First-principles data

crystal; system; functional; remark; result
hydrogenated amorphous silicon carbonitride (SiCN:H) with 21% H (modelled as Si46N32C26H28); one Ne atom, at one cell's bottleneck, in a ring of 6 Si, 3 C and 3 N atoms, centred 0.69 Å from the nearest atom of the undisturbed glass, closest contact Ne to H 2.15 Å; r2SCAN+rVV10; "not checked against measurements; the glass is a bond-switching model; bonds of the glass change; counted from a lower form of the glass"; bottleneck energy of the easiest diffusion path through the glass, relative to the most stable site 1.87 eV
a-SiO2 with a surface OH coverage of 4.1 per nm²; "reaction Mo(CO)6 → Mo(CO)5* + CO at a full inhibitor layer of benzotriazole (bound by benzotriazole + OH* → C6H4N3* + H2O; 2.1 per nm²), less one molecule per cell,, simulation cell cross-section 1.45 nm²"; r2SCAN+rVV10; "one patch of a glass that a learned potential made; the reference layer relaxed to a lower form; the slab has a lower form"; "d_TS(Mo–O), reacting atoms 2.72 Å; d_TS(Mo–C), reacting atoms 2.84 Å"
clean (0001) surface of ruthenium; "surface Ru atom (bonded to 9 Ru, and to C of the adsorbate; 0.1 Å above the adsorbate-free surface's top heavy atom; one of 3 alike) beside intact adsorbed CF, adsorbate coverage of 0.99 per nm²"; r2SCAN+rVV10; -; "Ru-Ru bond length (min) 2.61 Å; longest Ru–Ru bond length 2.83 Å; Ru(surface)-C(adsorbate) bond distance 2.01 Å"
a-InGaZnO4 (cooling rate 3 K/ps); O atom (bonded to 3 In at 2.06 to 2.13 Å), quenched sample no. 4, free of defects; r2SCAN; "such values missed their lab check; a learned potential made the glass"; "electric quadrupole coupling constant C_Q of the O-17 nucleus 3.91 MHz; EFG asymmetry parameter η 0.47"
wurtzite AlN with Zn on 16.7% of the cation sites and Hf on 16.7% of the cation sites; (0001) film at 0% biaxial strain, one quasi-random Al32Zn8Hf8N48 cell; r2SCAN+rVV10; -; "mass density 5.337 g cm⁻³; effective frequency of polar phonons polarised perpendicular to c 592 cm⁻¹; ω_eff,∥ of the polar phonons (∥ c) 480 cm⁻¹"
Σ21[11-2](4-21) symmetrical tilt grain boundary in face-centered cubic aluminum; -; PBEsol; the same calculation in r2SCAN missed its lab check; γ_GB 0.514 J m⁻²
HfO2:(Nb,N) in the polar Pca2₁ phase, 12.5% cation-site Nb and 6.25% anion-site N; zero stress, single Hf28Nb4O60N4 SQS, homogeneous polarization switching via the tetragonal phase; r2SCAN+rVV10; the tetragonal structure is distorted; "average displacement of the anions with respect to the cations 0.573 Å; average effective charge carried by an anion during switching -1.96 e"
NiCl2 (10-14); reaction Ni(PMe3)* + PMe3(g) → Ni(PMe3)2* at a top Ni atom (originally bonded to 5 Cl), 1.44 nm^2 surface supercell; rev-vdW-DF2//r2SCAN+rVV10; "not checked against measurements; another spin state is close in energy; its electronic state is in doubt"; reaction energy for uptake of the ligand -0.92 eV
fluorinated monoclinic HfO2(-111), with 18.3 F per nm²; reaction Hf(PMe3)2* + 4 F* → Hf vacancy + HfF4(PMe3)2(g) at a top Hf atom (originally bonded to already come out onto the surface, 6.3 Å from its site, and has 6 F), in a rebuilt form of the surface, 1.31 nm² cell; rev-vdW-DF2//r2SCAN+rVV10; "not checked against measurements; a state may be metastable; the surface has many rebuilt forms, and lower ones may exist; the surface is metastable, as it has a lower form"; desorption energy of the etching product 3.45 eV
reaction Ni(tmeda)Cl2* + SiI3* → Ni(tmeda)Cl* + SiClI3* on Si-terminated NiSi2(111); tmeda: tetramethylethylenediamine; optB88-vdW//rev-vdW-DF2; this method puts whole depositions too far uphill; ΔE_rxn (species adsorbed separately) -0.44 eV
amorphous 2:1:3 indium-gallium-zinc oxide; "O atom (bonded to 2 In, 1 Ga and 1 Zn; 3.30 Å from the defect) at an O vacancy (charge 0; the missing O was bonded to 2 In, 1 Ga and 1 Zn; nearest metals In at 1.9 Å, In at 2.2 Å, Ga at 2.4 Å, Zn at 3.0 Å and Zn at 3.4 Å)"; HSE06 on r2SCAN geometries; "such values missed their lab check; a learned potential made the glass; includes a lasting rearrangement of the glass"; electric quadrupole coupling constant C_Q of the O-17 nucleus 1.15 MHz
reactant-side complex of the vapor-phase reaction between MoO2Br2 and HOSiH2OSiH2OH that produces MoO(OSiH2OSiH2OH)(OH)Br2; "singlet; path: proton relay through the neighboring OH; second reactant: a molecular model of a pair of neighbouring silanols; surface modeled: silica"; ωB97X-D3(BJ); -; "entropy with respect to the infinitely separated reactants (298 K, 1 bar) -210.2 J/(mol K); length of the additional Mo-O bond between the two reactants 2.25 Å; Mo-O Mayer bond order (extra bond between the reactants) 0.30; sum of Hirshfeld charges on the atoms of the first reactant -0.22 e"
the reaction Rh(C2H5)(CO)2* + H* → Rh(CO)2* + C2H6* on Al/Rh-terminated RhAl(110); -; r2SCAN+rVV10//rev-vdW-DF2; the same calculation in rev-vdW-DF2 missed its lab check; energy barrier measured from the isolated adsorbed reactants 0.54 eV
near-interface Si DB (back bonds to 2 Si + 1 Ge) in nitrided SiO2/strained Si0.75Ge0.25(110) (lattice-matched to Si); 0.9 Å into the Si0.75Ge0.25 from interface 2, total charge 0, reaction: Si• + H2 → Si-H + H; r2SCAN; "one path at one site in one model; the released atom ends up bonded, not free; the same calculation in HSE06 missed its lab check"; "forward barrier height 0.91 eV; back-reaction barrier, E_b,rev 0.59 eV; reaction energy ΔE_r (E_FS − E_IS) 0.33 eV"
unimolecular decomposition of the free YBr2 cation to Br + YBr⁺; -; ωB97M-V//ωB97X-D3(BJ); not checked against measurements; energy of dissociation at 0 K 4.19 eV
aqueous ionization of [Cu(NH3)(H2O)2]⁺ to [Cu(NH3)(OH)] and H⁺ accompanied by H2O loss; -; DLPNO-CCSD(T)/CBS//B3LYP-D4 plus ωB97M-V/SMD solvation with no outer waters and a literature proton hydration energy; "the same calculation in ωB97M-V/SMD missed its lab check; the method's mean absolute error on like measurements is 4.4 log units"; acidity constant pK_a at 25 °C 5.4
fragmentation of adsorbed CH2NH into CH2 and NH adspecies on Si-terminated t-WSi2(112); -; harmonic transition-state theory on optB88-vdW//rev-vdW-DF2; "the same calculation in rev-vdW-DF2 missed its lab check on barriers; the surface itself rearranges"; log10 of the reverse reaction rate per site in s⁻¹ at unit coverages and 300 °C -2.9
gas-phase dissociative ionization e⁻ + WMe4 → WMe3 + CH3⁺ + 2 e⁻; -; B2GP-PLYP-D3(BJ)//ωB97X-D3(BJ); not checked against measurements; thermodynamic threshold energy at 0 K 12.78 eV
SiH2Cl2(ads) → SiHCl2(ads) + H(ads) on Si-terminated RhSi(011) (MnP type, axes b < a < c); -; harmonic transition-state theory on r2SCAN+rVV10//rev-vdW-DF2; the same calculation in rev-vdW-DF2 missed its lab check on barriers; "200 °C forward rate constant, log10(k/s⁻¹) 12.1; 300 °C forward rate constant, log10(k/s⁻¹) 12.0; 400 °C forward rate constant, log10(k/s⁻¹) 12.0; log10 of the reverse reaction rate per site in s⁻¹ at unit coverages and 300 °C 0.7; log10 of the probability of reaction per surface impingement from the gas at 300 °C -0.1"
Ni(EtCp)2 adsorbed on Al/Ni-terminated NiAl(110) precovered with 12.2 Al per nm²; cell cross-section 1.64 nm^2; optB88-vdW//rev-vdW-DF2; "the same calculation in rev-vdW-DF2 missed its lab check on clean surfaces; it binds differently on the clean surface"; ΔE_ads relative to the clean surface (positive = weaker adsorption) -0.56 eV
gas-phase reaction LaCp3(NCMe) → LaCp3 + MeCN; NCMe: acetonitrile; CCSD(T)//PBE0-D3(BJ); not checked against measurements; BDE at 298 K 67.5 kJ/mol
SiCl3CH3* → CH3* + SiCl3* on Si-terminated C54-TiSi2(111); -; r2SCAN+rVV10//rev-vdW-DF2; the same calculation in rev-vdW-DF2 missed its lab check; "activation energy from the adsorbed reactant 2.48 eV; saddle-point energy with respect to the gaseous reactant 2.08 eV"
6-atom Ti cluster on CH3-terminated Si(111), with one CH3 per top-layer Si atom; lowest-energy geometry found, no chemical reaction with the support; rev-vdW-DF2; "the same calculation in r2SCAN+rVV10 missed its lab check; may include a change of the surface itself; rests on an intact structure that is metastable against reacting with the surface"; "excess energy per atom relative to the bulk metal 2.31 eV; binding energy per atom relative to free atoms (positive = bound) 3.08 eV; binding energy relative to separate adsorbed clusters of 4 and 2 atoms (positive if bound) 3.79 eV; binding energy relative to separate adsorbed clusters of 3 and 3 atoms (positive if bound) 5.40 eV"
a-InZnO (In:Zn = 1:1); "O atom (bonded to 2 In and 2 Zn; 3.95 Å from the defect) at an O vacancy holding two H (charge +2; as one H on metal and a hydroxyl; the missing O was bonded to 2 In and 1 Zn; nearest metals Zn at 1.9 Å, In at 2.0 Å, In at 2.3 Å, In at 3.2 Å and In at 3.4 Å)"; r2SCAN; "such values missed their lab check; a learned potential made the glass"; "electric quadrupole coupling constant C_Q of the O-17 nucleus 2.62 MHz; EFG asymmetry parameter η 0.18"